Computed values

Co7Ti2(001) in Fmmm, 5.8 Å slab by DFT-PBEsol (remark: doubtful) → mean nearest-neighbour distance 2.388 angstrom, geometric slab thickness excluding atomic radii 4.027 angstrom, minimum distance between any two atoms 2.192 angstrom
NbZrHf2N3(11-20) in R3m, 4.8 Å slab by DFT-r2SCAN → mean nearest-neighbour distance 2.085 angstrom, geometric slab thickness excluding atomic radii 3.264 angstrom, minimum distance between any two atoms 2.006 angstrom
RuYO4(001) in P21/c, 3.6 Å slab by DFT-r2SCAN → mean nearest-neighbour distance 1.888 angstrom, geometric slab thickness excluding atomic radii 2.975 angstrom, minimum distance between any two atoms 1.788 angstrom
Ba6PtS5 in C2/m, (010) surface, 6.7 Å film by DFT-HSE06 → mean nearest-neighbour distance 3.124 angstrom, geometric slab thickness excluding atomic radii 4.344 angstrom, minimum distance between any two atoms 3.107 angstrom
Ca4GeS5(100) in I4, 17.7 Å slab by DFT-r2SCAN → mean nearest-neighbour distance 2.660 angstrom, geometric slab thickness excluding atomic radii 17.13 angstrom, minimum distance between any two atoms 2.337 angstrom
tellurium (Te) in P3121, (0001)-oriented surface, 7.9 Å slab by DFT-r2SCAN → mean nearest-neighbour distance 2.684 angstrom, geometric slab thickness excluding atomic radii 5.057 angstrom, minimum distance between any two atoms 2.684 angstrom
ordered W0.5Mo0.5(010) in Amm2, 8.9 Å slab by DFT-r2SCAN → mean nearest-neighbour distance 2.660 angstrom, geometric slab thickness excluding atomic radii 6.584 angstrom, minimum distance between any two atoms 2.649 angstrom
PdPtMgGe(110) in F-43m, 4.4 Å slab by DFT-r2SCAN → mean nearest-neighbour distance 2.570 angstrom, geometric slab thickness excluding atomic radii 2.693 angstrom, minimum distance between any two atoms 2.508 angstrom
aluminium orthovanadate (AlVO4) in Cmcm, (110)-oriented surface, 4.5 Å slab by DFT-r2SCAN → mean nearest-neighbour distance 1.787 angstrom, geometric slab thickness excluding atomic radii 2.081 angstrom, minimum distance between any two atoms 1.720 angstrom
Ni2PdCoFe2(100) in C2/m, 11.3 Å slab by DFT-PBEsol → mean nearest-neighbour distance 2.399 angstrom, geometric slab thickness excluding atomic radii 9.747 angstrom, minimum distance between any two atoms 2.328 angstrom
Sn2HfS6 in P-31m, atomically thin sheet, layer count 2 by HSE06+D3 → mean nearest-neighbour distance 2.556 angstrom, geometric thickness (center to center of the outermost atoms) 9.067 angstrom, average spacing between adjacent layers 6.166 angstrom
BiCaBS4 in C2/m, atomically thin sheet, layer count 2 by HSE06+D3 → mean nearest-neighbour distance 2.139 angstrom, geometric thickness (center to center of the outermost atoms) 14.47 angstrom, average spacing between adjacent layers 8.309 angstrom
TiHfSe3Te in Pm, atomically thin sheet, layer count 2 by r2SCAN+D3(BJ) → mean nearest-neighbour distance 2.617 angstrom, geometric thickness (center to center of the outermost atoms) 9.686 angstrom, average spacing between adjacent layers 6.375 angstrom
InAgZr2(110) in P4/mmm, 8.8 Å slab by DFT-r2SCAN → mean nearest-neighbour distance 2.973 angstrom, geometric slab thickness excluding atomic radii 7.017 angstrom, minimum distance between any two atoms 2.906 angstrom
potassium trifluorostannate(II) (KSnF3) in R-3, (10-11)-oriented surface, 21.4 Å slab by DFT-HSE06 → mean nearest-neighbour distance 2.188 angstrom, geometric slab thickness excluding atomic radii 21.11 angstrom, minimum distance between any two atoms 2.032 angstrom
Ni4SrP2, slab model of the (001) surface, ≈9-Å-thick layer with the outermost Sr substituted by Ca, indices in the ordered crystal's lattice basis by DFT-PBEsol → mean nearest-neighbour distance 2.327 angstrom, geometric thickness (center to center of the outermost atoms) 7.540 angstrom, distance from a substituted site to the nearest host atom in the film 2.803 angstrom
Bi2PdCs2(010) in Cmcm, 7.6 Å slab by DFT-HSE06 → mean nearest-neighbour distance 3.119 angstrom, geometric slab thickness excluding atomic radii 5.864 angstrom, minimum distance between any two atoms 2.772 angstrom
InTi5(010) in Cmmm, 12.5 Å slab by DFT-r2SCAN → mean nearest-neighbour distance 2.836 angstrom, geometric slab thickness excluding atomic radii 10.32 angstrom, minimum distance between any two atoms 2.813 angstrom
Ca2Sr3Ba4(110) in C2/m, 12.5 Å slab by DFT-r2SCAN → mean nearest-neighbour distance 4.060 angstrom, geometric slab thickness excluding atomic radii 11.68 angstrom, minimum distance between any two atoms 3.888 angstrom
Al4NiIrRu4(110) in P4mm, 8.3 Å slab by DFT-r2SCAN → mean nearest-neighbour distance 2.508 angstrom, geometric slab thickness excluding atomic radii 6.430 angstrom, minimum distance between any two atoms 2.368 angstrom
InAu4Si(100) in P-1, 4.5 Å slab by DFT-PBEsol → mean nearest-neighbour distance 2.477 angstrom, geometric slab thickness excluding atomic radii 3.110 angstrom, minimum distance between any two atoms 2.383 angstrom
FrLiHgSe2 in I-4m2, (100) surface, 4.4 Å film by DFT-PBEsol → mean nearest-neighbour distance 2.712 angstrom, geometric slab thickness excluding atomic radii 6.228 angstrom, minimum distance between any two atoms 2.441 angstrom
triiron silicide (Fe3Si) in P63/mmc, (0001)-oriented surface, 8.1 Å slab by DFT-PBEsol → mean nearest-neighbour distance 2.443 angstrom, geometric slab thickness excluding atomic radii 6.331 angstrom, minimum distance between any two atoms 2.438 angstrom
NiPt2Si4(10-11) in R-3m, 9.7 Å slab by DFT-r2SCAN → mean nearest-neighbour distance 2.346 angstrom, geometric slab thickness excluding atomic radii 8.081 angstrom, minimum distance between any two atoms 2.259 angstrom
MgLaCu2Al in I-4m2, (100) surface, 6.2 Å film by DFT-r2SCAN → mean nearest-neighbour distance 2.618 angstrom, geometric slab thickness excluding atomic radii 4.302 angstrom, minimum distance between any two atoms 2.441 angstrom
NiCoZr4(100) in I422, 6.3 Å slab by DFT-r2SCAN → mean nearest-neighbour distance 2.538 angstrom, geometric slab thickness excluding atomic radii 4.957 angstrom, minimum distance between any two atoms 2.431 angstrom
TaHf2Se3Te3 in Cm, atomically thin sheet, layer count 2 by r2SCAN+D3(BJ) → mean nearest-neighbour distance 2.694 angstrom, geometric thickness (center to center of the outermost atoms) 10.28 angstrom, average spacing between adjacent layers 6.638 angstrom
RhZrMg2(110) in P4mm, 4.6 Å slab by DFT-r2SCAN → mean nearest-neighbour distance 2.698 angstrom, geometric slab thickness excluding atomic radii 2.334 angstrom, minimum distance between any two atoms 2.499 angstrom
dipotassium hexafluoronickelate (K2NiF6) in Fm-3m, (110)-oriented surface, 11.4 Å slab by DFT-HSE06 → mean nearest-neighbour distance 1.994 angstrom, geometric slab thickness excluding atomic radii 10.93 angstrom, minimum distance between any two atoms 1.757 angstrom
Al2Au7Mg(110) in I4/mmm, 4.3 Å slab by DFT-r2SCAN → mean nearest-neighbour distance 2.571 angstrom, geometric slab thickness excluding atomic radii 3.462 angstrom, minimum distance between any two atoms 2.491 angstrom
CuPt2Co(11-20) in R3m, 8.0 Å slab by DFT-r2SCAN → mean nearest-neighbour distance 2.495 angstrom, geometric slab thickness excluding atomic radii 6.690 angstrom, minimum distance between any two atoms 2.348 angstrom
GaAuSr4(110) in P4/mmm, 5.4 Å slab by DFT-r2SCAN → mean nearest-neighbour distance 3.149 angstrom, geometric slab thickness excluding atomic radii 2.907 angstrom, minimum distance between any two atoms 3.112 angstrom